First-principles data

- cubic RuSi (Pm-3m), under uniaxial tension along [210], all other stress components relaxed: DFT (r2SCAN) (remark: past the first instability in r2SCAN) shortest Ru-Ru distance (among the unstrained crystal's neighbours, at the highest stress) 2.85 Å, longest Ru-Ru distance (among the unstrained crystal's neighbours, at the highest stress) 3.32 Å, shortest Si-Si distance (among the unstrained crystal's neighbours, at the highest stress) 2.85 Å, longest Si-Si distance (among the unstrained crystal's neighbours, at the highest stress) 3.32 Å, shortest Ru-Si distance (among the unstrained crystal's neighbours, at the highest stress) 2.43 Å, longest Ru-Si distance (among the unstrained crystal's neighbours, at the highest stress) 2.83 Å